First-principles data

Crystal  Case  Theory  Remark  Result
B_Si at the CoSi2(111) (Si-terminated)/TaN(0001) (WC-type, N-terminated) coincidence interface  area per solute 0.86 nm², supercell with 7:12 surface cells, rotation angle 10.9°, in-plane strains in TaN of -2.2% and -2.2%  DFT-PBEsol  not checked against measurements; an idealized interface, with no sites tried inside the TaN; a lower structure may exist; the clean interface may be only metastable; the solute relaxes over 1 Å off that site  segregation energy from a substitutional site in bulk CoSi2 (negative if bound) (most stable site) -1.06 eV
Cl substituting for Si at the (112)[1-10] Σ3 symmetric tilt grain boundary in fluorite-type CoSi2  solute replacing Si at 3.2 Å from the GB plane, coverage of 1 atom per 1.04 nm²  DFT-r2SCAN  not checked against measurements  segregation energy from a substitutional site in bulk CoSi2 (negative if bound) -0.29 eV